DFT results

With DFT-HSE06, we obtain for the C_N–O_N complex in wurtzite aluminum nitride (charge -1, spin 1/2, about Cs symmetry, nucleus: Al with 4 N at 1.89 to 1.93 Å, 2.94 Å from the atom with the most spin) (remark: this charge is never the stable one) a quadrupole coupling constant CQ(²⁷Al) of -2.74 MHz, a quadrupole asymmetry parameter of 0.62, a net spin within the atom's Voronoi cell of 0.056 electrons, an integrated s spin density inside the atomic PAW sphere of -0.001 electrons, an atomic p spin population ρp (PAW sphere) of 0.004 electrons and a d-orbital spin population in the atom's PAW sphere of 0.006 electrons.

Calculations on Pt_i in sapphire (alumina) (charge -1, spin 1/2, about C1 symmetry, nucleus: Al with 4 O at 1.77 to 2.00 Å, 2.29 Å from the atom with the most spin) with DFT-HSE06 (remark: this charge is never the stable one) yield a quadrupole coupling constant CQ(²⁷Al) of -11.7 MHz, a quadrupole asymmetry parameter of 0.52, a net spin within the atom's Voronoi cell of 0.049 electrons, an integrated s spin density inside the atomic PAW sphere of 0.013 electrons, an atomic p spin population ρp (PAW sphere) of 0.012 electrons and a d-orbital spin population in the atom's PAW sphere of 0.004 electrons.

With PBEsol on HSE06 geometries, we obtain for the Al_Si–Zr_Si complex in alpha-quartz silica (P3221, trigonal) (charge 0, spin 1/2, about C1 symmetry, nucleus: Al with 4 O at 1.69 to 1.80 Å, part of the defect, 1.8 Å from the atom with the most spin) (remark: HSE06, which gave the structure, may spread the hole too far) a quadrupole coupling constant CQ(²⁷Al) of 13.7 MHz and a net spin within the atom's Voronoi cell of -0.009 electrons.